Simulation summary

1. Sb₂SeTe₂ in No. 160, atomically thin sheet, 2 monolayers: HSE06@PBE (remark: doubtful) IP 5.3 eV
2. α-Al2O3 in R-3c, (0001) surface, 4.3 Å film: r²SCAN+D4 IP 5.8 eV
3. ordered Sn₀.₅Ge₀.₅O₂ (100) in No. 113, thickness t = 4.7 Å: PBE IP 8.3 eV
4. brookite (titanium dioxide), (010) slab, thickness t = 4.6 Å: PBEsol IP 8.1 eV; vs experimental value: TiO2 (phase not stated): ionisation energy = 7.3 eV